Calculated properties

GGA-PBEsol run on WReS4, 2D slab finished: density of states within about 0.2 eV of the Fermi energy = 0.523 states/eV per atom
GGA-PBE run on KCuMoN2 [P-4m2, No. 115], -1% axial strain in the [100] direction finished: density of states within about 0.2 eV of the Fermi energy = 0.575 states/eV per atom, strain energy per atom = 0.852 meV/atom, uniaxial stress (tension positive) = -1.377 GPa
r²SCAN run on DyAl2 [Fd-3m] finished: density of states within about 0.2 eV of the Fermi energy = 2.006 states/eV per atom, spin polarisation near the Fermi level = -70.73 %, maximum local spin moment = 4.803 μB; vs experiment: ordered moment = 9.1 μB (C15, for Dy, neutron diffraction)
r²SCAN+D4 run on gray antimony (Sb), +0.5% biaxial strain parallel to (0001) (remark: doubtful: the k-mesh, or the interpolation on it, may be too coarse) finished: density of states within about 0.2 eV of the Fermi energy = 0.066 states/eV per atom